{"compound": "AlPSe3S", "space_group": "P1, no. 1", "system": "(001) facet, half a layer of P termination above SeS, from the bulk band edges", "method": "hybrid DFT (HSE06)", "ionization potential [eV]": 6.61}
{"compound": "LaAgOS", "space_group": "P4/nmm, no. 129", "system": "sulfur on the oxygen site", "method": "DD-RSH-CAM", "remark": "further charges may be stable; The perfect crystal gains by a distortion that a defect or a carrier set off in another calculation, so it is probably unstable at 0 K, and these numbers are for the undistorted form", "transition level above valence band (+2/0) [eV]": 0.72, "transition level below conduction band (+2/0) [eV]": 2.09}
{"compound": "MgIr3Ga2", "space_group": "P4/mmm, no. 123", "system": "(100) facet, half a layer of MgGa2 termination above 3 Ir", "method": "DFT (r2SCAN)", "work function [eV]": 4.09}
{"compound": "Ti6O", "space_group": "P-31c, no. 163", "system": "Sn at infinite dilution", "method": "DFT (r2SCAN)", "remark": "it replaces Ti", "heat of solution at saturation [eV]": 1.45, "change of volume [Å³ per solute atom]": 4.8}